Q: What does DFT (r2SCAN) give for As2 Cu2 Ge1 Si1 Zr2 in P-4m2?
A: The ε_1 at 633 nm is 8.1 and the Im(ε) at 633 nm is 19.

Q: What does DFT (r2SCAN) give for NbCo2Zn in P4/mmm?
A: The ε_1 at 633 nm is 6.2 and the Im(ε) at 633 nm is 23.

Q: What does DFT (r2SCAN) give for Ta7Nb2Pd in P-1?
A: The ε_1 at 633 nm is -9.5 and the Im(ε) at 633 nm is 19.

Task: estimate the DFT (r2SCAN) result for ordered Ba0.5Ca0.5Au5 in Pmmm.
Answer: ε_1 at 633 nm -4.5 and Im(ε) at 633 nm 12

Q: What does DFT (r2SCAN) give for Al2 Ca3 Sn4 in C2/m?
A: The ε_1 at 633 nm is 9.5 and the Im(ε) at 633 nm is 22.

Q: What does DFT (r2SCAN) give for Cu1 Pd1 Pt1 Sn1 in F-43m?
A: The ε_1 at 633 nm is -6.4 and the Im(ε) at 633 nm is 8.3.

Task: estimate the DFT (r2SCAN) result for Ag3 S4 Si1 in Pmn2_1.
Answer: ε_1 at 633 nm 3.5 and Im(ε) at 633 nm 1.0

Q: What does DFT (r2SCAN) give for Pd1 Sn1 Tb1 in Pnma?
A: The ε_1 at 633 nm is 0.51 and the Im(ε) at 633 nm is 13.

Task: estimate the DFT (r2SCAN) result for B2 Pt3 in R-3c.
Answer: ε_1 at 633 nm 8.8 and Im(ε) at 633 nm 18

Task: estimate the DFT (r2SCAN) result for La3Al2Ge4 in C2/m.
Answer: ε_1 at 633 nm 1.4 and Im(ε) at 633 nm 22

Task: estimate the DFT (r2SCAN) result for Au1 Ba1 Ge1 Sn2 in I4mm.
Answer: ε_1 at 633 nm 2.0 and Im(ε) at 633 nm 25

Task: estimate the DFT (r2SCAN) result for Al2 C1 Ni1 Zr3 in Fd-3m.
Answer: ε_1 at 633 nm -2.2 and Im(ε) at 633 nm 20

Q: What does DFT (r2SCAN) give for Ca1 Cu3 La1 in Cmcm?
A: The ε_1 at 633 nm is -11 and the Im(ε) at 633 nm is 8.5.

Q: What does DFT (r2SCAN) give for Al1 Ca1 Ni1 Si2 in I-4m2?
A: The ε_1 at 633 nm is 6.6 and the Im(ε) at 633 nm is 16.

Task: estimate the DFT (r2SCAN) result for Y3Ni2AuIn3 in P-62m.
Answer: ε_1 at 633 nm 3.8 and Im(ε) at 633 nm 26

Task: estimate the DFT (r2SCAN) result for Al4 Ir5 Sc1 in P4/mmm.
Answer: ε_1 at 633 nm 2.2 and Im(ε) at 633 nm 11

Task: estimate the DFT (r2SCAN) result for YCuAl in P-62m.
Answer: ε_1 at 633 nm -0.70 and Im(ε) at 633 nm 18

Q: What does DFT (r2SCAN) give for Ga3 In2 Mg1 in C2/c?
A: The ε_1 at 633 nm is -40 and the Im(ε) at 633 nm is 23.

Q: What does DFT (r2SCAN) give for MgPt5Ag2 in I4/mmm?
A: The ε_1 at 633 nm is -12 and the Im(ε) at 633 nm is 26.

Task: estimate the DFT (r2SCAN) result for Hf3 Sn2 Zr2 in C2/m.
Answer: ε_1 at 633 nm 0.61 and Im(ε) at 633 nm 21

Q: What does DFT (r2SCAN) give for B4 Ca2 Rh3 Ru2 in Fmmm?
A: The ε_1 at 633 nm is -0.88 and the Im(ε) at 633 nm is 15.

Q: What does DFT (r2SCAN) give for Au1 Ca1 Si1 in Imm2?
A: The ε_1 at 633 nm is 9.6 and the Im(ε) at 633 nm is 14.

Q: What does DFT (r2SCAN) give for Bi2 Zr7 in P-62m?
A: The ε_1 at 633 nm is -1.5 and the Im(ε) at 633 nm is 24.

Q: What does DFT (r2SCAN) give for bcc sodium?
A: The ε_1 at 633 nm is -8.6 and the Im(ε) at 633 nm is 0.50.

Q: What does DFT (r2SCAN) give for PaReAl2 in P21/m?
A: The ε_1 at 633 nm is 7.4 and the Im(ε) at 633 nm is 29.

Q: What does DFT (r2SCAN) give for Ag4 Ga2 Mg1 in I4/mmm?
A: The ε_1 at 633 nm is -25 and the Im(ε) at 633 nm is 18.

Task: estimate the DFT (r2SCAN) result for silver arsenide in I4/mmm.
Answer: ε_1 at 633 nm -2.5 and Im(ε) at 633 nm 18

Task: estimate the DFT (r2SCAN) result for C1 V6 Zn2 in P-62m.
Answer: ε_1 at 633 nm 1.2 and Im(ε) at 633 nm 28

Task: estimate the DFT (r2SCAN) result for Mg4 Pd5 Ta1 in P4/mmm.
Answer: ε_1 at 633 nm -7.6 and Im(ε) at 633 nm 15

Q: What does DFT (r2SCAN) give for C1 Cl6 Sc4 in Pbam?
A: The ε_1 at 633 nm is 7.2 and the Im(ε) at 633 nm is 5.1.

Task: estimate the DFT (r2SCAN) result for Al1 O2 Pt1 in P6_3/mmc.
Answer: ε_1 at 633 nm -0.22 and Im(ε) at 633 nm 3.5

Q: What does DFT (r2SCAN) give for Ni4 Pd1 Pt3 in P4/mmm?
A: The ε_1 at 633 nm is -14 and the Im(ε) at 633 nm is 18.